DFT results

With r2SCAN, we obtain for the (110) Cu3Ba4NaS4F4 surface (P-42m, #111) a specific surface energy of 0.7 J m-2.

With r2SCAN, we obtain for Ge5As4 (Pnma) a mass density of 3.22 g cm⁻³, a ΔE vs. competing phases of 20 meV/atom and a cohesive energy per atom of 3.47 eV per atom.

Calculations on Sc3Mn4Fe14In4Sn14 (Amm2) with r2SCAN yield a shear modulus μ of 65 GPa and a Young modulus of 160 GPa.

Calculations on a V_O^0 center in Pa7Cu3O19 (P6_3/m, #176) (O-rich growth conditions) with r2SCAN yield a ΔEf of 4.9 eV.

Calculations on the (110) NbScN surface (P4/nmm, #129) with r2SCAN yield a vacuum work function of 3.5 eV.

In the lab, As2Te3 (C2/m) shows a formation enthalpy of -37.7 kJ/mol (monoclinic, 298.15 K). Calculations on α-arsenic telluride (C2/m, #12) with r²SCAN+rVV10 yield a ΔHf of 0.0 eV per atom.

With HSEsol, we obtain for Hf2Al2Y2LuLiO12 (I-42d, #122) a net magnetization of 0.0 μB per atom.

Calculations on Nb4MnGaSi2 (I4/mcm) with r2SCAN yield a largest local moment of 2.90 μB, a volume magnetization μ0M of 0.00 T, a magnitude of the spin polarization at the Fermi level of 0.00 % and a ferromagnetic stabilization energy relative to the lowest competing magnetic order of -29 meV per magnetic atom.

With r2SCAN, we obtain for LiTi6Nb12C15S6 (P-31m) a volume of 13 Å3/atom.

Calculations on RhVO4 (Cmcm) with HSE06 yield a theoretical minimum direct band gap of 2.40 eV, a mass density of 5.03 g cm⁻³ and a ΔE vs. competing phases of -52 meV/atom.

Calculations on InMo3 (Pm-3n, #223) with r2SCAN yield a volume of 16 Å3/atom.

With r2SCAN, we obtain for HfTa3Ni2 (Fmm2) a mean energy for a set of vacant lattice sites of 2.30 eV.